Task: estimate the rev-vdW-DF2 result for SiCl₄ adsorbed on Si-terminated tetragonal WSi₂(112) precovered with 4.0 N(CH₃)₂ per nm² (surface cell area 1.24 nm²).
Answer: Cl–Si bond length in the adsorbate 2.04 angstrom